Calculated properties

compound & system & theory & remark & log10 of the uptake rate on Mo(110) over that on SiO2 (250 °C) & log10 of the uptake rate on Mo(110) over that on SiO2 (400 °C) \\
\hline
bare Mo(110) vs. a-SiO$_{2}$ (4.1 OH/nm²) & initial uptake of MoOCl4 after the inhibitor pyridine (100 Pa; a full layer wherever it stays), partial pressure of the precursor: 10 Pa & transition-state theory on optB88-vdW//r²SCAN+rVV10 (no better than guessing on published processes) & r2SCAN+rVV10 missed its lab check on sticking probabilities; first steps on ideal surfaces, not a film's selectivity; one patch of a glass that a learned potential made; the slab has a lower form; this approach missed its lab check on selectivity; uptake on Mo(110) may be too high & 1.1 & 1.9 \\